Simulation summary

Sc2AsO2 in I4/mmm by PBEsol => volume 14.8 Å³ per atom
ferroelectric lithium metaniobate, +2.4% strain applied along the [0001] axis by QSGW => calculated band gap 6.25 eV [measured: unstrained LiNbO3 (R3c): optical gap = 3.8 eV (single crystal, onset of fundamental absorption, approximate)]
PbSi3CGe3 in Pmm2 by r2SCAN => volume 20.3 Å³ per atom
Ge3Sn3S2Se4 in P-3m1 by HSE06 (remark: doubtful: it includes the strain energy of another functional's geometry) => energy of formation -0.23 eV per atom
HfNbMoN3 in P312 by HISS => volume 10.6 Å³ per atom
Sc4InN2S in P-6m2 by LAK => density of states within about 0.2 eV of the Fermi level 0.434 states/eV per atom
TiPdAl5 in P4/mmm by SevenNet-0 (machine-learned potential) => energy of formation -0.51 eV per atom
ordered Cd0.75Zn0.25Se in Amm2 by WC => volume 26.4 Å³ per atom
NaCl-type gallium monotelluride, shear strain of +6.75% between the [001] and [110] directions by PBEsol => density of states within about 0.2 eV of the Fermi level 0.403 states/eV per atom, mean Fermi velocity 11.08 10⁵ m/s, shear stress 1.515 GPa
CdSnGe2As4 in I-4 by LDA (remark: doubtful: the cell and its end members may not have kept one structure) => energy of mixing from CdGeAs2 and SnGeAs2 in the I-42d structure 34.60 meV/atom
Hf5TiMo2Ga4 in Cm by r2SCAN+SOC => volume 17.7 Å³ per atom
MoW2N6 in C222 by r2SCAN => volume 20.7 Å³ per atom